First-principles data

Crystal	Space group	Case	Functional	Remark	Result
hcp aluminum(10-11)	-	10.9 Å film	HSEsol	-	DOS near EF (about ±0.2 eV) 0.419 states/eV per atom
PtSr2Zn(010)	P21/m	4.4 Å film	BEEF-vdW	-	DOS near EF (about ±0.2 eV) 0.235 states/eV per atom
CoNi3Pd(010)	Cm	7.6 Å film	GGA-PBEsol	-	DOS near EF (about ±0.2 eV) 1.385 states/eV per atom; spin polarisation of the electronic states near the Fermi level -80.94 %; maximum atom-resolved spin moment 2.032 Bohr magnetons
SrCaSn6	R-3m	(10-11) surface, 11.5 Å film	N12	-	DOS near EF (about ±0.2 eV) 0.405 states/eV per atom
YbAu3	Pmmn	(100) surface, 7.4 Å film	GGA-PBEsol	doubtful	DOS near EF (about ±0.2 eV) 3.052 states/eV per atom
Zr8N2O3	C2/m	(110) surface, 11.0 Å film	HSE	-	DOS near EF (about ±0.2 eV) 0.428 states/eV per atom
Ti2CrCo	Fm-3m	(110) surface, 4.2 Å film	vdW-DF-C09	-	DOS near EF (about ±0.2 eV) 1.399 states/eV per atom; spin polarisation of the electronic states near the Fermi level -35.51 %; maximum atom-resolved spin moment 2.434 Bohr magnetons
ZrCrAlC	P-6m2	(11-20) surface, 7.7 Å film	BLYP	doubtful	DOS near EF (about ±0.2 eV) 0.657 states/eV per atom; spin polarisation of the electronic states near the Fermi level 6.88 %; maximum atom-resolved spin moment 1.886 Bohr magnetons
L21 HfPd2Sn	-	-	DFT-LDA	-	DOS near EF (about ±0.2 eV) 0.411 states/eV per atom; average band velocity magnitude at EF 5.290 10⁵ m/s
Co2MoNi(100)	I-4m2	3.5 Å film	SCAN+rVV10	doubtful	DOS near EF (about ±0.2 eV) 0.848 states/eV per atom; spin polarisation of the electronic states near the Fermi level -19.67 %; maximum atom-resolved spin moment 1.818 Bohr magnetons
WMo2Ge4Si2	Fmm2	(110) surface, 8.0 Å film	r2SCAN+SOC	-	DOS near EF (about ±0.2 eV) 0.451 states/eV per atom
Ta2Se3	P21/m	-	DFT-LDA	-	DOS near EF (about ±0.2 eV) 0.434 states/eV per atom
Mo3IrPt2	P2/m	(001) surface, 13.3 Å film	HSE	-	DOS near EF (about ±0.2 eV) 0.488 states/eV per atom
HfPt8(100)	I4/mmm	12.6 Å film	r²SCAN	-	DOS near EF (about ±0.2 eV) 1.048 states/eV per atom
N2TaZr3(010)	Cmcm	11.0 Å film	HISS	-	DOS near EF (about ±0.2 eV) 0.483 states/eV per atom
InNi2Sc2	P4/mbm	-	DFT-LDA	doubtful	DOS near EF (about ±0.2 eV) 0.762 states/eV per atom
IrMoTaTi(110)	F-43m	4.4 Å film	r2SCAN+SOC	-	DOS near EF (about ±0.2 eV) 0.841 states/eV per atom
Nb2Si6Ta(001)	C222	13.1 Å film	r²SCAN	-	DOS near EF (about ±0.2 eV) 0.569 states/eV per atom
NO2Zr8(10-10)	P-3m1	17.5 Å film	r²SCAN	-	DOS near EF (about ±0.2 eV) 0.756 states/eV per atom
Nb2Si2Ta	P4/mbm	-	r²SCAN	-	DOS near EF (about ±0.2 eV) 0.559 states/eV per atom
TaWAu	P4/nmm	-	r2SCAN+SOC	-	DOS near EF (about ±0.2 eV) 0.634 states/eV per atom
RuV2	-	(0001) film, about 13 Å thick ({111} on the underlying cubic axes), with Nb for the outermost V	r²SCAN	-	DOS near EF (about ±0.2 eV) 0.802 states/eV per atom
Pd5NiGeSi2	Amm2	(010) surface, 22.5 Å film	HSE	-	DOS near EF (about ±0.2 eV) 0.166 states/eV per atom
Ga2NbTa2(100)	P4/mbm	10.3 Å film	HSE	-	DOS near EF (about ±0.2 eV) 0.518 states/eV per atom